Calculated properties

Ru(0001) slab with H adatoms in threefold fcc sites at full monolayer coverage, N atom (bonded to 2 C and Zr; one of 3 alike) of intact adsorbed Zr(NMe2)4, coverage 0.99 × 10¹⁴ cm⁻² by r2SCAN ΔSCF on r2SCAN+rVV10 geometries (remark: its lab check passed, but had no case like this; partly dissociated, with a bond stretched by over 18%; a bond of the surface opens; the hole is probably overscreened in this small cell; a charge-transfer final state, so the main line may lie higher) => core-level N 1s binding energy (from the Fermi level, calibrated to one measured line) 397.53 eV
Pca2₁ ZrO$_2$, (111) film under 0% biaxial strain, lowest of the unconstrained polarization-reversal paths found, 32 f.u. reversed by HSE06 on r2SCAN+rVV10 geometries (remark: not checked against measurements) => switching barrier 40.9 meV per formula unit
Ga-doped rutile TiO$_2$ with 1 Ga replacing Ti and 1 interstitial Li per 8 formula units, space group P-1, lowest-energy configuration sampled, fully relaxed at zero pressure by DD-PBE0 on r2SCAN+rVV10 geometries (remark: not checked against measurements) => calculated band gap 3.43 eV
amorphous ZrO$_2$ film on amorphous Al$_2$O$_3$, O vacancy (charge +2; 0.6 Å into the amorphous ZrO2 from the interface; nearest its centre are O at 1.7 Å, Al at 2.1 Å and Zr at 2.1 Å) in a stack by PBEsol on HSE06 geometries (remark: atoms' shifts narrowly missed their lab check; one small model of the interface; includes a wider rearrangement of the stack) => initial-state O 1s binding-energy shift caused by the defect (one atom 1.7 Å from the defect's centre) 0.93 eV, initial-state Al 2p binding-energy shift caused by the defect (one atom 2.1 Å from the defect's centre) 0.76 eV, initial-state Zr 3d binding-energy shift caused by the defect (one atom 2.1 Å from the defect's centre) 0.85 eV, initial-state O 1s binding-energy shift caused by the defect (one atom 2.2 Å from the defect's centre, the lower in value of 2 sorts there) 0.66 eV, initial-state O 1s binding-energy shift caused by the defect (one atom 2.2 Å from the defect's centre, the higher in value of 2 sorts there) 1.16 eV, initial-state Zr 3d binding-energy shift caused by the defect (one atom 2.3 Å from the defect's centre) 0.53 eV
COH(ads) → CO(ads) + H(ads) on the Rh(211) surface by r2SCAN+rVV10//rev-vdW-DF2 (remark: not checked against measurements; the slab's lower magnetic state isn't used) => reaction energy (each species adsorbed separately) -0.94 eV
a-AlN, one Ar atom, bottleneck geometry for a single cell: centre to nearest atom of the empty glass 1.41 Å, shortest guest–glass separation Ar···Al 2.11 Å by r2SCAN+rVV10 (remark: not checked against measurements; a learned potential made the glass; bonds of the glass change; one of the path's saddles is unconfirmed, so the barrier may be too low; a lower path may be missing) => barrier to permeation (highest point of the easiest path through the glass, relative to the free gas) 6.60 eV, barrier to diffusion (highest point of the easiest path through the glass, relative to the lowest site) 4.97 eV, zero-point correction to the barrier to permeation 0.04 eV
electron-induced heterolytic cleavage RhBr$_2$ → RhBr⁺ + Br⁻ in the gas phase by ωB97M-V//ωB97X-D3(BJ) (remark: not checked against measurements) => thermochemical threshold energy at 0 K 7.93 eV
near-interface oxygen vacancy in a-HfO$_2$/a-InGa$_3$Zn$_2$O$_8$, at a depth of 5.0 Å in amorphous InGa$_3$Zn$_2$O$_8$ from interface 1, with 2 Ga and 1 Zn nearest neighbors, E$_F$ = E$_{VBM}$ of a-InGa$_3$Zn$_2$O$_8$, relative to molecular O$_2$ by HISS (remark: one site in one model; not checked against measurements) => formation energy (charge +1) 0.84 eV, formation energy (charge 0) 4.12 eV
ZrO$_2$:Y (Pca2₁, 12.5% cation-site substitution, 3.12% of O sites vacant for charge balance), zero external stress, random alloy modelled by one Zr$_{28}$Y$_4$O$_{62}$ SQS by DFT-HSE06 (remark: not checked against measurements; a more distorted form of the stress-free polar phase is lower) => Hill bulk modulus 201 GPa, Hill shear modulus 91 GPa
amorphous In-Ga-Zn-O (In:Ga:Zn = 5:1:3), O atom (neighbours Zn at 1.84 Å (which has 3 O), Zn at 2.01 Å (5 O), In at 2.18 Å (6 O), In at 2.22 Å (6 O); 3.13 Å from the defect) at an O vacancy (charge +2; the missing O was bonded to 1 Ga and 2 Zn; nearest metals Zn at 2.4 Å, Zn at 2.5 Å, Ga at 2.7 Å, In at 2.9 Å and Ga at 3.4 Å), spectral broadening 1 eV, measured ZnO peak used as the energy calibration standard by r2SCAN with a full core hole (remark: such values missed their lab check; a learned potential made the glass) => onset of the O K-edge absorption (where the cross-section reaches 0.25 Mb) 531.19 eV, centroid of the O K-edge absorption (over 528 to 548 eV) 538.53 eV, peak energy of the O K-edge absorption (1st of 3 peaks) 534.5 eV, peak energy of the O K-edge absorption (2nd of 3 peaks) 538.6 eV, peak energy of the O K-edge absorption (3rd of 3 peaks) 540.5 eV
near-interface Si dangling bond with three O neighbours in SiO$_2$ on the polar 4H-SiC surfaces, 4.6 Å into the amorphous SiO2 from interface 1, the Si face, (0001), of 4H-SiC against SiO2, total charge 0, reaction: Si-Cl + H2O → Si-OH + HCl by DFT-HSE06 (remark: one path at one site in one model; the bonds that change differ from those named; an end point may not be fully relaxed; the path dips below its end; the products have a lower arrangement; not checked against measurements) => energy of the final state relative to the neutral passivated site alone and H2O in the gas 0.06 eV
otherwise H-terminated Si(001)-(2×1) with rebonded SB steps, reaction GeCl4(g) → GeCl3* + Cl* (dissociative adsorption) at two neighbouring rebonded atoms at a step's foot (bare Si and bare Si), periodic surface cell, 4.73 nm² by r2SCAN+rVV10 (remark: not checked against measurements) => adsorption energy before reaction (negative if bound) -0.42 eV, reaction energy (from the separated reactants to the product) -3.38 eV
monoclinic indium gallium zinc oxide (InGaZnO$_4$) (P2/m, monoclinic), $\mathrm{Zn_{Ga}}$–$\mathrm{Sn_{In}}$, Ga and Zn ordered in rows, charge +1, spin 1/2, on the In site with 6 O at a mean 2.19 Å, about Cs symmetry, nucleus: Sn with 6 O at 2.07 to 2.11 Å, part of the defect, 5.81 Å from the atom with the most spin by DD-PBE0 on HSE06 geometries (remark: the isotropic part lacks core polarization) => isotropic ¹¹⁹Sn hyperfine coupling a 3.56 MHz, axial ¹¹⁹Sn hyperfine coupling b (A∥ = a + 2b) -0.18 MHz
gas-phase electron-impact dissociative ionization e + Co(OH)$_2$ → Co(OH)⁺ + OH + 2e by ωB97M-V//ωB97X-D3(BJ) (remark: not checked against measurements) => thermochemical threshold energy at 0 K 12.29 eV
one additional Zn atom in an amorphous SiO$_2$ network carrying one OH group per six Si atoms, mean of per-cell minimum-energy sites by PBEsol on r2SCAN geometries (remark: not checked against measurements; the glass is a bond-switching model) => transition level above valence band (+2/0) 2.20 eV
the gas-phase dissociative electron attachment e⁻ + GeCl(NMe2)2 → Ge(NMe2)2⁻ + Cl by r2SCAN-D4//ωB97X-D3(BJ) (remark: not checked against measurements) => thermochemical threshold energy at 0 K 2.25 eV
breakup of the free negative ion TeCl$_2$⁻ into TeCl and Cl⁻ fragments by ωB97M-V//ωB97X-D3(BJ) (remark: not checked against measurements) => dissociation energy at 0 K 1.60 eV
a-In-Ga-O (cation ratio In:Ga = 3:1), O atom (bonded to 4 In; 3.51 Å from the defect) at an O vacancy (charge +2; the missing O was bonded to 3 In; nearest metals In at 2.2 Å, In at 2.3 Å, In at 2.3 Å, In at 3.6 Å and In at 3.6 Å) by DFT-r2SCAN (remark: such values missed their lab check; a learned potential made the glass) => quadrupole coupling C_Q of ¹⁷O 1.48 MHz, field-gradient asymmetry η 0.41
BHI2 adsorbed on Cu(111) by rev-vdW-DF2 (remark: this method missed its lab check on binding energies; some starts fell apart, so it may be short-lived) => harmonic free energy of adsorption at 10 Pa (200 °C) 0.62 eV, harmonic free energy of adsorption at 10 Pa (300 °C) 0.87 eV, harmonic free energy of adsorption at 10 Pa (400 °C) 1.11 eV
the gas-phase reaction TeMe(NHtBu) → TeMe + NHtBu by a collision-limit estimate on ωB97M(2)//PBE0-D3(BJ) (remark: not checked against measurements; spin-orbit coupling is treated only roughly) => log10 of an upper bound on the high-pressure rate constant in s⁻¹ (200 °C) -4.1, log10 of an upper bound on the high-pressure rate constant in s⁻¹ (300 °C) -0.1, log10 of an upper bound on the high-pressure rate constant in s⁻¹ (400 °C) 2.8
isolated neutral Pd–Lu atom pair, most stable electronic state found within the spin-unrestricted approach by scalar-relativistic ωB97M-V (remark: unlike r2SCAN's) => net number of unpaired spins (0.9 Å apart) 1
gaseous WI2⁻, anion of: tungsten diiodide by ωB97M-V//ωB97X-D3(BJ) => ground-state spin multiplicity 6
bare CoO(100) surface, reaction Co* + TiCl4(g) → [1 Ti in Co's place, with 2 Cl adsorbed]* + CoCl2(g) at a top Co atom (originally bonded to 5 O), 1.42 nm^2 surface supercell by HSE06-D3(BJ)//r2SCAN+rVV10 (remark: not checked against measurements; a structure isn't fully relaxed) => reaction energy of the conversion -1.35 eV
amorphous In-Ga-Zn-O (In:Ga:Zn = 10:1:1), O atom (bonded to 3 In; 3.84 Å from the defect) at interstitial H (charge -1; as a hydroxyl; nearest metals In at 2.5 Å, In at 2.6 Å, In at 2.8 Å, In at 2.8 Å and Zn at 3.4 Å) by LAK on r2SCAN geometries (remark: such values missed their lab check; a learned potential made the glass; it may ionize in a larger cell; metals trap two of the electrons, and in HSE06 such forms are almost never as stable as charge +1) => quadrupole coupling C_Q of ¹⁷O 4.34 MHz